Calculated properties

- Cr2Fe5 (I4/mmm), (001) surface, 9.6 Å film: r²SCAN total magnetic moment per atom 2.06 μB/atom
- MoRhCo2 (P3m1), (11-20) surface, 6.6 Å film: LDA total magnetic moment per atom 0.81 μB/atom
- FeCo2(101) slab (No. 140), 3.4 Å film: GGA-PBEsol total magnetic moment per atom 2.18 μB/atom
- Zn2Er (No. 74): r²SCAN total magnetic moment per atom 0.99 μB/atom